We ran HSE06 on a Si dangling bond (backed by three Si, a centre of the Pb family) near the interface of SiO₂ on Si₀.₇₅Ge₀.₂₅(110) pseudomorphic to Si (1.0 angstroms inside the Si₀.₇₅Ge₀.₂₅ from interface 1) (remark: one site in one model; this method failed its lab check on Si and SiC) and found that its trap energy ET − EV for the 0/-1 transition, with respect to the Si₀.₇₅Ge₀.₂₅ valence band is 0.64 eV, its CTL (0/-1) depth below the Si₀.₇₅Ge₀.₂₅ CBM is 0.25 eV, its E(0/-1) − EV, with EV of amorphous SiO₂ is 4.46 eV and its (0/-1) charge transition level below the CBM of amorphous SiO₂ is 3.02 eV.

When a Ge2Si≡Si• center near the interface of HfO₂/SiO₂ with Si₀.₇₅Ge₀.₂₅(001) coherently strained to Si (interface 4: lower (001) face of Si₀.₇₅Ge₀.₂₅ abutting SiO₂, 0.6 Å into Si₀.₇₅Ge₀.₂₅) is calculated with HSE06 (remark: one site in one model; one charge is only metastable; this method failed its lab check on Si and SiC), the trap energy ET − EV for the +1/0 transition, with respect to the Si₀.₇₅Ge₀.₂₅ valence band is -0.30 eV.